Al1 Ca3 Na3 P4 (space group P6₃mc, No. 186), Mg at the Al position (Mg_Al)
functional: a hydrogen-like model (on r2SCAN's band mass)
remark: a hydrogen-like estimate
acceptor charge transition level referenced to the VBM: 0.04 eV
min(ET − EV, EC − ET) for the deepest defect level: 0.04 eV

hatchite (TlAgPbAs₂S₅), Li at the As position (Li_As)
functional: r2SCAN+rVV10, against HSE06's band edges
acceptor charge transition level referenced to the VBM: 0.91 eV